Simulation summary

compound; symmetry; method; real relative permittivity (n² − k²) at 633 nm; imaginary dielectric function ε_2(633 nm)
tetragonal Mg₃Zr₁₂Zn; P4/mmm; DFT (r2SCAN); -5.3; 20
tetragonal Zr₂Al₃; P4/m; DFT (r2SCAN); 0.73; 20
cubic Sr₂AgIn; Fm3̄m; DFT (r2SCAN); 1.8; 8.8
hexagonal Ca₂PdAuP₂; P6̄m2; DFT (r2SCAN); 5.0; 9.4
InGa2Al2; P4/mbm; DFT (r2SCAN); -58; 21
Y3Cu8Zn; R3m; DFT (r2SCAN); -4.5; 15
tetragonal CaSc₃Pd₄; P4/mmm; DFT (r2SCAN); -5.6; 6.0
Pt4CuZn5; P4/mmm; DFT (r2SCAN); -9.8; 14